Calculated properties

harmonic transition-state theory on RPBE//rev-vdW-DF2 predicts that the surface step NH3* + Br* → NH2* + HBr* on an Mo(110) slab carrying 6.2 preadsorbed Br atoms per nm² (cell cross-section 1.12 nm^2) (remark: the barrier may be too high, as the path starts above the reactants' lowest state) has a log10 of the forward rate constant in s⁻¹ at 200 °C, per site at unit coverages of -6.1, a log10 of the forward rate constant in s⁻¹ at 300 °C, per site at unit coverages of -2.7, a log10 of the forward rate constant in s⁻¹ at 400 °C, per site at unit coverages of -0.4 and a common logarithm of the rate constant of the back reaction in s⁻¹ per site, at 300 °C and unit coverages of 10.5.
transition-state theory on PBE0-D3(BJ) on r2SCAN+rVV10 geometries predicts that one triplet O2 molecule in Si2N2O glass (remark: not checked against measurements; a learned potential made the glass; the search can miss sites where the gas takes an electron or reacts; for the intact gas, which may also react with the glass; uncertain by an order of magnitude or more; a real film may be far more permeable; in some cells the gas is partly an ion, which semilocal DFT favours, or the gas reacts beyond the saddle, or another electronic state may be lower, or some of the gas's spin passes to the glass) has a lg P at 25 °C (permeability P in mol/(m·s·Pa), dilute permeant, median over 5 cells) of -79.8, a lg P at 200 °C (permeability P in mol/(m·s·Pa), dilute permeant, median over 5 cells) of -56.2, a lg P at 400 °C (permeability P in mol/(m·s·Pa), dilute permeant, median over 5 cells) of -44.2 and a lg P at 900 °C (permeability P in mol/(m·s·Pa), dilute permeant, median over 5 cells) of -31.9.
r2SCAN predicts that a Zn atom (bonded to 4 O; 3.34 Å from the defect) at an O vacancy holding one H (charge +1; as H on metal; the missing O was bonded to 3 In and 1 Zn; nearest metals Zn at 1.8 Å, In at 2.2 Å, In at 2.3 Å, In at 2.5 Å and Zn at 3.0 Å) in InGaZnO4 in the amorphous phase (remark: such values missed their lab check; a learned potential made the glass) has a C_Q(⁶⁷Zn) of -13.5 MHz and an asymmetry parameter η of the electric field gradient tensor of 0.37.
ωB97M-V//ωB97X-D3(BJ) gives gaseous MoH2F2⁺ (rearranged, cation of: difluorodihydridomolybdenum) a spin multiplicity of the ground state of 2.
r2SCAN ΔSCF gives a Zn atom (with a share of the trapped electrons; neighbours O at 1.96 and 2.05 Å; nearest metal Zn at 2.41 Å; 4.02 Å from the defect) at interstitial H (charge -1; as a hydroxyl; nearest metals Zn at 2.4 Å, Zn at 2.4 Å, Zn at 2.6 Å, Zn at 2.6 Å and Zn at 2.7 Å) in amorphous gallium zinc oxide with an atomic Ga:Zn ratio of 1:5 (remark: not checked against measurements; a learned potential made the glass; metals trap two of the electrons, and in HSE06 such forms are almost never as stable as charge +1; includes a lasting rearrangement of the glass; without the cell's charged background, about 0.2 eV higher per unit of positive charge) a Zn 2p chemical shift in binding energy, referenced to the average of all Zn sites in the defect-free film of 0.20 eV.
rev-vdW-DF2 predicts that GeCl4 on the bare NiAl(110) surface (1.08 intact molecules per nm²) (remark: the same calculation in r2SCAN+rVV10 missed its lab check; at best metastable, as a reacted form is lower in r2SCAN+rVV10) has a ΔE_ads (negative means binding) of -0.38 eV.
ωB97M-V//r2SCAN+rVV10 predicts that the reaction O-H* + Hf(NMe2)4 → O-Hf(NMe2)3* + HNMe2 (Hf(NMe2)4 = tetrakis(dimethylamido)hafnium) on monoclinic ZrO2(-111), hydroxylated (4.5 bridging OH per nm²) (simulation cell cross-section 1.33 nm²) (remark: r2SCAN+rVV10 missed its lab check on barriers; includes a rearrangement of the surface) has an activation barrier from the adsorbed state of 0.62 eV.
HSE06-D3(BJ)//r2SCAN+rVV10 with a ωB97M-V cluster correction gives the reaction Cl* + H* → HCl(g) (recombinative desorption) at the two atoms of one dimer (Si-Cl and Si-H) on strained Si0.5Ge0.5(001)-(2×1):H, lattice-matched in plane to Si (−2.0%), with the reaction site excluded from the H coverage (periodic surface cell, 2.36 nm²) (remark: not checked against measurements; one random arrangement of the alloy) a ΔE_rxn (separated products) of 3.08 eV, an E_rxn, adsorbed final state, no desorption of 2.90 eV and an E_des of the gaseous product of 0.18 eV.
r2SCAN+rVV10 gives a shorted MIM capacitor with a wurtzite Al0.67Sc0.33N(0001) dielectric and Rh(111) electrodes (8 cation planes thick, ordered alloy with zigzag chains of the rarer cation, fcc Rh strained to fit the film, abrupt single-domain model, at the interface that the polarization points away from) (remark: not checked against measurements) a 2D density of Sc(film)···Rh(electrode) close contacts of 15.7 per nm², a d_min(Sc_film–Rh_electrode) of 2.67 Å and an interatomic distance averaged over Sc(film)···Rh(electrode) contacts of 3.18 Å.
r2SCAN-D4/SMD//B3LYP-D4 with no outer waters predicts that the aqueous conversion of [Sc(NO3)(H2O)5]²⁺ (pentagonal bipyramidal, singlet, ligand bound by 2 O) to [Sc(NO3)(H2O)6]²⁺ (square antiprismatic, singlet, ligand bound by 2 O) (balanced by liquid water; ligand, in any protonation state: nitrate) (remark: not checked against measurements) has a ΔG⦵ at 25 °C of 9.3 kJ/mol.
LDA gives gadolinium-doped GaN, rocksalt phase, doping level 4.17% of cation sites (stress-free, Ga46Gd2N48 SQS supercell, one configuration) (remark: the same calculation in r2SCAN+rVV10 missed its lab check) a total energy relative to the wurtzite structure of 811.1 meV per formula unit.
RPBE predicts that the Cu adatom on Al-terminated θ-CuAl2(001) (ideal bulk truncation, energetically most favorable termination) (remark: not checked against measurements) has an effective formation energy, measured from the perfectly stoichiometric bulk crystal at 300 °C of 0.47 eV.
RPBE//rev-vdW-DF2 predicts that the reaction CO* → C* + O* on Mo/N-terminated β-Mo2N(001) (remark: not checked against measurements) has a ΔE_rxn (species adsorbed separately) of -0.82 eV.
r2SCAN+rVV10 gives wurtzite Al0.75Sc0.25N with In on 8.33% of the cation sites (stress-free, one quasi-random Al32Sc12In4N48 cell, lowest unconstrained path found for polarization reversal in 48 formula units) (remark: not checked against measurements) a ferroelectric switching barrier of 77.2 meV per formula unit.
DD-PBE0 on HSE06 geometries predicts that La_Hf-H_i in baddeleyite-type HfO2 (charge -1, spin 1/2, about C1 symmetry, nucleus: Hf with 7 O at 2.04 to 2.24 Å, 5.64 Å from the atom with the most spin) (remark: this charge is never the stable one) has a Voronoi spin population of the atom of 0.008 electrons.
rev-vdW-DF2//r2SCAN+rVV10 predicts that HfCl4 adsorbed on a full inhibitor layer of 3-hexyne (bound by hexyne → C6H9* + ½ H2; 3.0 per nm²) on bare Pt(111) surface (simulation cell cross-section 1.67 nm²) (remark: not checked against measurements) has an energy change on adsorption of the intact molecule (negative if bound) of -0.44 eV.